{"formula": "Ag₄KCsCl₄IBr", "sg": "Pm", "xc": "PET-OMat-S+D3(BJ) (machine-learned potential)", "remark": "doubtful: it relaxed to a cell whose proportions differ from the given one's by over 8%", "ΔEf [eV atom⁻¹]": -1.07}
{"formula": "6H-ZnS", "sg": "P63mc", "case": "(10-10) surface, 7.7 Å film", "xc": "GGA-PBEsol", "average nearest-neighbor distance ⟨dNN⟩ [Å]": 2.212, "extent of the slab's atomic coordinates along the surface normal [Å]": 7.092, "shortest nearest-neighbor distance [Å]": 2.079}
{"formula": "Sn₈CuAu(100) surface", "sg": "C222", "case": "d_slab = 6.7 Å", "xc": "r²SCAN", "D(E) averaged from about 0.2 eV below to about 0.2 eV above EF [states/eV per atom]": 0.372}
{"formula": "alpha-quartz silicon dioxide(0001) surface", "case": "d_slab = 11.0 Å", "xc": "GGA-PBE", "γ_surf [J/m^2]": 2.22, "measured": "SiO2 (quartz, P3121): mean surface energy 0.78 J/m² (powder)"}
{"formula": "Ga₃P₂As", "sg": "P3m1", "xc": "GGA-PBE", "lattice parameter along the a axis [Å]": 3.948, "lattice constant c [Å]": 9.673, "crystal density [g/cc]": 4.400, "average nearest-neighbor distance ⟨dNN⟩ [Å]": 2.398, "shortest nearest-neighbor distance [Å]": 2.382}
{"formula": "Pd₅PtSi₃(010) surface", "sg": "Amm2", "case": "d_slab = 16.8 Å", "xc": "PET-OMat-S (machine-learned potential)", "γ_surf [J/m^2]": 1.36}
{"formula": "Al₂PSb", "sg": "Pmm2", "xc": "PET-OMat-S (machine-learned potential)", "ΘD (elastic) [K]": 361.0}
{"formula": "InBi₂SbS₂Te₄", "case": "2D slab", "xc": "r²SCAN", "remark": "doubtful", "conduction band minimum below the vacuum level [eV]": 4.36}
{"formula": "Sc₂YInN₄", "sg": "Pmm2", "xc": "GGA-PBE", "lattice parameter along the a axis [Å]": 3.819, "unit-cell edge length b [Å]": 4.694, "lattice constant c [Å]": 6.644}
{"formula": "In2CS", "sg": "P3m1", "case": "Sn substituting for In (4-fold site), under +1% of biaxial strain in the (0001) plane (on the ordered crystal's own axes), 5.56% Sn", "xc": "GGA-PBE", "maximum site-projected spin moment [Bohr magnetons]": 0.238}
{"formula": "1T-hafnium disulphide", "case": "2D slab, 3-layer", "xc": "optB86b-vdW", "IP [eV]": 6.45}
{"formula": "AlTaO4", "sg": "Pbcn", "case": "(010) surface, 16.9 Å film", "xc": "PET-MAD-S 1.6 (machine-learned potential)", "γ_surf [J/m^2]": 1.47}
{"formula": "M'-yttrium tantalate(010) surface", "sg": "P2/c", "case": "d_slab = 16.6 Å", "xc": "GGA-PBEsol", "conduction band minimum below the vacuum level [eV]": 3.58}
{"formula": "Mo₂WTa₃", "sg": "Amm2", "xc": "r²SCAN", "crystal density [g/cc]": 15.14, "average nearest-neighbor distance ⟨dNN⟩ [Å]": 2.728, "lattice parameter along the a axis [Å]": 3.208, "unit-cell edge length b [Å]": 4.644, "lattice constant c [Å]": 13.53, "average distance d_avg from W to the 8 nearest atoms [Å]": 2.789}
{"formula": "RuGe(110) surface", "sg": "Pm3̄m", "case": "d_slab = 4.2 Å", "xc": "PET-OMAD-S (machine-learned potential)", "γ_surf [J/m^2]": 1.48}
{"formula": "Sr4Al3InSn4", "sg": "P3m1", "xc": "PET-MAD-S 1.6 (machine-learned potential)", "atomic volume [A^3/atom]": 29.6}
{"formula": "Ga₄AsPSb₂", "sg": "Pm", "case": "Si(P), substituted fraction x = 1/4", "xc": "r²SCAN+D4", "remark": "doubtful: it includes the strain energy of another functional's geometry", "substitutional energy [eV]": 1.25}
{"formula": "Co2GeSi", "sg": "P21", "case": "(100) surface, 13.4 Å film", "xc": "GGA-PBE", "remark": "doubtful: it includes the strain energy of another functional's geometry", "γ_surf [J/m^2]": 1.36}
{"formula": "germanium(111) surface", "case": "film thickness: 6.5 Å, termination: H", "xc": "GGA-PBEsol", "film thickness t between the outermost non-hydrogen atom centers [Å]": 4.002, "closest contact distance among atoms other than hydrogen [Å]": 2.442}
{"formula": "Zr₂HfS₆(101̄0) surface", "sg": "P3̄m1", "case": "d_slab = 8.1 Å", "xc": "r²SCAN", "γ_surf [J/m^2]": 0.12}
{"formula": "Al₇Cu(010) surface", "sg": "Cmmm", "case": "d_slab = 11.5 Å", "xc": "GGA-PBE", "electron work function [eV]": 4.13}
{"formula": "β-silicon nitride", "case": "In(Si), substituted fraction x = 1/12", "xc": "r²SCAN", "lattice parameter along the a axis [Å]": 7.704, "lattice constant c [Å]": 2.954, "mean dopant-site bond length (CN = 4) [Å]": 2.020, "relative variation of the volume per atom [%]": 5.000}
{"formula": "SrBaF₄(112̄0) surface", "sg": "R3̄m", "case": "d_slab = 4.3 Å", "xc": "GGA-PBE", "IP [eV]": 6.90}
{"formula": "HfOS", "sg": "P213", "case": "(001) surface, 5.6 Å film", "xc": "HSE06@PBE", "conduction band minimum below the vacuum level [eV]": 2.62}
{"formula": "Ga4Te3Se", "sg": "P-3m1", "case": "P substituting for Te (site 3 of 3), 1 in 18", "xc": "DFT-LDA", "calculated largest spacing between adjacent energy levels near the Fermi level [eV]": 0.200, "calculated gap between the highest occupied and lowest unoccupied levels [eV]": 0.000}
{"formula": "SnSiGe₂", "sg": "Pmn2₁", "case": "Ge(Si)⁰, simulation box of 32 atoms", "xc": "r²SCAN", "D(E) averaged from about 0.4 eV below to about 0.4 eV above EF [states/eV per atom]": 0.027}
{"formula": "ZrSi₅N₈", "sg": "I4̄", "case": "V(N)⁰ (next to 3 Si), simulation box of 28 atoms", "xc": "GGA-PBE", "calculated largest spacing between adjacent energy levels near the Fermi level [eV]": 1.136, "calculated gap between the highest occupied and lowest unoccupied levels [eV]": 0.278}
{"formula": "RuZrSr₂O₆", "sg": "C2/m", "xc": "r²SCAN", "net magnetization [Bohr magnetons per atom]": 0.20}
{"formula": "ZrTiS4", "sg": "P21/m", "xc": "PET-OMAD-S (machine-learned potential)", "atomic volume [A^3/atom]": 18.1}
{"formula": "NaSrAs", "sg": "P-62m", "case": "(10-10) surface, 13.5 Å film", "xc": "GGA-PBEsol", "γ_surf [J/m^2]": 0.72}
{"formula": "Al3B3N3SbP2", "sg": "P-62m", "xc": "DFT-LDA", "remark": "doubtful", "D(E) averaged from about 0.4 eV below to about 0.4 eV above EF [states/eV per atom]": 0.054}
{"formula": "VMoS₃Te", "sg": "Pm", "case": "2D slab, layer count 1", "xc": "r²SCAN", "remark": "doubtful", "electron work function [eV]": 6.06}